First-principles data

Sc2CrVO6 [R3] | r2SCAN+U | Cr–O nearest-neighbor distance 1.99 angstrom | V–O nearest-neighbor distance 1.99 angstrom | Sc–O nearest-neighbor distance 2.05 angstrom
Bi2In4S9 [P-3c1] | r2SCAN | In–S nearest-neighbor distance 2.59 angstrom | Bi–S nearest-neighbor distance 2.75 angstrom
CsMgScTe3 [Cmcm] | r2SCAN+rVV10 | Mg–Te nearest-neighbor distance 2.73 angstrom | Sc–Te nearest-neighbor distance 2.99 angstrom | Cs–Te nearest-neighbor distance 3.80 angstrom
CrMnB4 [P6/mmm] | r2SCAN | B–B nearest-neighbor distance 1.74 angstrom | Cr–B nearest-neighbor distance 2.29 angstrom | Mn–B nearest-neighbor distance 2.31 angstrom